First-principles data

1. 4H-SiC (space group P63mc), Be on Si's site next to S on C's site, 4H polytype, charge +1, spin 1/2, on the hexagonal site of Si and the quasi-cubic site of C, about C1 symmetry, nucleus: C with 3 Si at 1.87 Å and 1 Be at 2.08 Å, with the most spin: HSE06 ¹³C isotropic hyperfine parameter a_iso 46.1 MHz, ¹³C anisotropic hyperfine parameter b (A∥ = a + 2b) 44.5 MHz, site spin magnetisation (Voronoi-cell integration) 0.467 electrons, integrated s spin density inside the atomic PAW sphere 0.015 electrons, p contribution to the site's PAW-sphere spin magnetisation 0.251 electrons